palladium monosilicide (PdSi) in Pnma, No. 62, 0.2 at% Si above stoichiometry by r2SCAN + transition-state theory with r2SCAN vibrations (remark: this method missed its lab check on diffusion in compounds; a lower path may exist) → diffusion activation energy Q of Pd along [010] for net transport, not tracer diffusion, at 300 °C 1.19 eV, log₁₀ of the b-axis Pd diffusivity for net mass transport (not the tracer diffusivity) in cm²/s at 100 °C -22.8, log₁₀ of the b-axis Pd diffusivity for net mass transport (not the tracer diffusivity) in cm²/s at 300 °C -17.2, log₁₀ of the b-axis Pd diffusivity for net mass transport (not the tracer diffusivity) in cm²/s at 400 °C -15.6, D0,b(Pd), net-transport diffusion coefficient, not tracer 2e-07 cm²/s, ΔV* for Pd diffusion ∥ b (net transport, not tracer) 0.66 atomic volumes